Fe7Ir (space group P4/mmm), (100) slab, outermost layer 4 Fe, subsurface Fe3Ir; r2SCAN meta-GGA; WF: 4.79 eV
BaPtGa3 (space group I4mm), (112) surface, ending in Ga over BaGa2; r2SCAN meta-GGA; WF: 3.33 eV
spinel CuZr2S4, (110) slab, outermost layer ZrS2, subsurface CuZrS2; r2SCAN meta-GGA; WF: 4.73 eV
Er5Au2Sb (space group I4/mcm), (001) slab, outermost layer a half-occupied layer of Sb, subsurface 2 Er; r2SCAN meta-GGA; WF: 3.72 eV
Mg3Mo2Al18 (space group Fd-3m), (111) surface, ending in 3 Al over 3 Al and Mg; r2SCAN meta-GGA; WF: 4.44 eV
LaNiBN (space group P4/nmm), (110) surface, ending in LaBN over Ni; r2SCAN meta-GGA; WF: 1.71 eV
WBe12 (space group I4/mmm), (101) slab, outermost layer a half-occupied layer of Be, subsurface WBe4; r2SCAN meta-GGA; WF: 4.75 eV
ScPtIn (space group P-62m), (11-21) surface, ending in 2 Pt over 2 Sc; r2SCAN meta-GGA; WF: 3.98 eV
CaPdAl (space group Pbcm), (100) surface, ending in Ca over Pd; r2SCAN meta-GGA; WF: 2.63 eV
La6Ir2TeSe3 (space group C2/m), (100) slab, outermost layer Se, subsurface Ir; r²SCAN+rVV10; WF: 3.11 eV
beta-TiCu3, (100) slab, outermost layer TiCu3, subsurface TiCu3; r2SCAN meta-GGA; WF: 4.64 eV
Ag2SnTe3 (space group Imm2), (101) surface, ending in 3 Te over Sn; r²SCAN+rVV10; WF: 5.75 eV
ScMgGa2 (space group P4/mmm), (100) slab, outermost layer ScGa, subsurface MgGa; r2SCAN meta-GGA; WF: 3.68 eV
Y3WB7 (space group Cmcm), (001) surface, ending in Y over B; r2SCAN meta-GGA; WF: 2.65 eV
Y6PtSe2S3 (space group C2/m), (001) surface, ending in Y over Se; r2SCAN meta-GGA; WF: 3.42 eV
Hf3Nb2Ga3 (space group P63/mcm), (0001) surface, ending in 2 Nb over Hf3Ga3; r2SCAN meta-GGA; WF: 3.36 eV
L21 Cu2ZrIn, (111) slab, outermost layer Zr, subsurface Cu; r2SCAN meta-GGA; WF: 3.19 eV
L21 Pd2TiSn, (111) slab, outermost layer Ti, subsurface Pd; r2SCAN meta-GGA; WF: 3.61 eV
SrMg4Au (space group Pmma), (101) slab, outermost layer Sr, subsurface Mg; r2SCAN meta-GGA; WF: 2.90 eV
Mn2CoSn (space group Imm2), (011) slab, outermost layer a half-occupied layer of Mn, subsurface Sn; r2SCAN meta-GGA; WF: 4.14 eV
YCu2Sn2 (space group P4/nmm), (001) surface, ending in Y over Sn; r2SCAN meta-GGA; WF: 3.11 eV
Ni3PdSi4 (space group Pmm2), (010) surface, ending in NiSi over NiSi and NiSi; r2SCAN meta-GGA; WF: 4.80 eV
mu-Nb6Co7, (0001) slab, outermost layer 3 Co, subsurface Nb; r2SCAN meta-GGA; WF: 4.89 eV
LaYAg2Sn2 (space group P3m1), (10-10) surface, ending in Sn (out of AgSn) over LaY; r2SCAN meta-GGA; WF: 4.35 eV
Sc4BBi2 (space group I4/mmm), (103) surface, ending in Bi over Sc; r2SCAN meta-GGA; WF: 3.94 eV
SrP15 (space group P-1), (001) slab, outermost layer P, subsurface 2 P; r²SCAN+rVV10; WF: 4.14 eV
Mg17GaAl11 (space group Cm), (110) slab, outermost layer 2 Mg, subsurface 2 Al; r2SCAN meta-GGA; WF: 3.78 eV
Fe4Ga (space group I4/m), (110) slab, outermost layer Ga, subsurface Fe; r2SCAN meta-GGA; WF: 4.56 eV
NdCo2B2 (space group I4/mmm), (103) slab, outermost layer Co, subsurface NdB2; r2SCAN meta-GGA; WF: 3.72 eV
CrSn2 (space group Fddd), (011) surface, ending in Sn over Cr; r2SCAN meta-GGA; WF: 4.23 eV
ZrCuSi2 (space group P4/nmm), (001) slab, outermost layer Si, subsurface Zr; r2SCAN meta-GGA; WF: 4.08 eV
HfZrAu4 (space group P4/mmm), (100) slab, outermost layer HfAu2, subsurface ZrAu2; r2SCAN meta-GGA; WF: 4.24 eV